First-principles data

According to DFT-HSE06, an O vacancy with added H and F near the interface of orthorhombic Hf0.5Zr0.5O2(100) on amorphous SiO2 (0.3 Å into the orthorhombic Hf0.5Zr0.5O2 from interface 1) (remark: one site in one model; this method missed its lab check) has a transition level above valence band of orthorhombic Hf0.5Zr0.5O2 (+2/0) of 3.59 eV and a transition level above valence band of orthorhombic Hf0.5Zr0.5O2 (0/-2) of 5.08 eV.

At the DFT-r2SCAN level, an O vacancy in the interfacial region of orthorhombic Hf0.5Zr0.5O2(100) on amorphous Al2O3 (d = 0.1 Å from interface 2 into a-Al2O3, first shell 2 Al / 1 Hf / 1 Zr) (remark: one site in one model; a metastable level in HSE06; a lower structure may be missing; the same calculation in HSE06 missed its lab check) shows a transition level above valence band of orthorhombic Hf0.5Zr0.5O2 (+2/+1) of 3.58 eV.